First-principles data

When Rb$_2$B$_2$S$_5$ [Pnma] is calculated with HSE, the calculated E$_g$^dir is 3.91 eV and the calculated E$_g$^SOC is 3.91 eV.
We ran r²SCAN on Ni$_2$TlS$_2$ [I4/mmm] and found that its imaginary dielectric function ε$_2$ (interband only) at 0.5 eV is 22, its imaginary dielectric function ε$_2$ (interband only) at 0.75 eV is 14, its imaginary dielectric function ε$_2$ (interband only) at 1 eV is 16, its imaginary dielectric function ε$_2$ (interband only) at 1.25 eV is 9.9, its imaginary dielectric function ε$_2$ (interband only) at 1.5 eV is 8.5 and its imaginary dielectric function ε$_2$ (interband only) at 2 eV is 8.2.